Calculated properties

Formula; Theory; Ideal work of separation [J m-2]; Minimum interfacial distance [angstrom]; Interfacial dipole shift [eV]
P-3c1 Mg4Nb2O9(0001) on Pnma SnS(100); r2SCAN+rVV10; 0.574; 2.58; -0.0866
orthorhombic Sr2Ge (001) grown on trigonal HfS2 (0001); r2SCAN+rVV10; 0.984; 2.87; -2.65